| formula | space group | case | method | remark | result |
|---|---|---|---|---|---|
| TiAlN2 | I41/amd | Mg on Al's site, an ordered alloy | r²SCAN | - | Bader charge on Mg 1.72 e; Mg site moment, m(Mg) 0 μB; defect relaxation volume 2.2 Å3; minimum Mg-N distance 2.07 Å |
| rock-salt magnesium oxide | - | (N_O + Sc_Mg) complex, charge 0, atom: Mg with 1 N at 2.10 Å and 5 O at 2.12 to 2.13 Å, 2.1 Å from the defect | r²SCAN | - | net Bader charge on Mg in the ground state 1.66 e; Δq_Bader(Mg) relative to the pristine bulk -0.01 e |
| baddeleyite (zirconium dioxide) | - | (Mg_Zr + Nb_Zr) complex, charge -1, atom: Mg with 7 O at 2.08 to 2.48 Å, part of the defect | r²SCAN | - | net Bader charge on Mg in the ground state 1.72 e |
| 4H-silicon carbide | - | (C_Si + Mg_Si) complex, 4H polytype, charge -2, on the Si site with 4 C at 1.88 to 1.89 Å, atom: Mg with 4 C at 2.08 to 2.12 Å, part of the defect | r²SCAN | - | net Bader charge on Mg in the ground state 1.56 e |
| additional magnesium atom in an amorphous SiOCN matrix containing 11% hydrogen | - | net charge 0, mean of per-cell minimum-energy sites | r²SCAN | the glass is a bond-switching model | Bader charge of Mg 1.71 e; total magnetisation 0.0 μB |
| one Mg atom on free-standing monolayer 1H-WSe2 with two neighbouring empty Se columns | - | where it lands | r2SCAN+rVV10 | - | Bader charge of Mg 1.54 e; Hirshfeld spin population of Mg, N↑ − N↓ 0.00 μB; total magnetisation 0.0 μB; shortest Mg-Se distance 2.65 Å; shortest Mg-W distance 2.73 Å |
| Mg atom inserted into amorphous ZrO₂ | - | +2 charge state, average over supercells | r²SCAN | a learned potential made the glass | QTAIM charge of Mg at the transition state of migration 1.74 e; M_tot at the migration TS 0.0 μB; NN distance of Mg (migration transition state, TS) 1.87 Å; elastic strain energy of the glass network at the migration transition state 3.95 eV |
| Al₃Ni₂ | P3̄m1 | magnesium diffusion via vacancies, replacing aluminum, with an aluminum-site vacancy as its partner | r²SCAN | - | q_Bader(Mg) at the transition state 1.57 e; magnetic moment of Mg at the transition state 0 μB; relaxation volume at the saddle point 2.0 Å3; nearest magnesium-nickel distance at the transition state 2.49 Å; nearest magnesium-aluminum distance at the transition state 2.75 Å |
| ZrB₂ (zirconium diboride) | P6/mmm | magnesium diffusion via vacancies, replacing zirconium, with a zirconium-site vacancy as its partner | r²SCAN | - | q_Bader(Mg) at the transition state 1.64 e; magnetic moment of Mg at the transition state 0 μB; relaxation volume at the saddle point 0.2 Å3; nearest magnesium-boron distance at the transition state 2.38 Å; nearest magnesium-zirconium distance at the transition state 2.68 Å |
| beta-Si3N4 | P63/m | Mg on Si's site next to Ti on Si's site, charge -2, atom: Mg with 4 N at 1.94 to 1.95 Å, part of the defect | r²SCAN | - | net Bader charge on Mg in the ground state 1.61 e |
| IrAl | Pm-3m | Mg migration by the vacancy mechanism, on Al's site, paired with a vacancy of Al | r²SCAN | - | Bader charge of Mg in the lowest-energy configuration 1.64 e; Mg magnetic moment in the lowest-energy configuration 0 μB; relaxation volume in the lowest-energy state -6.0 Å3; d_min(Mg-Ir) in the lowest-energy configuration 2.62 Å; d_min(Mg-Al) in the lowest-energy configuration 2.96 Å |